- ScGa2AlN4 (Amm2): DFT-PBEsol cell volume per atom 11.9 Å3/atom
- ScCoFeGe2 (I-4m2): DFT-PBEsol cell volume per atom 14.5 Å3/atom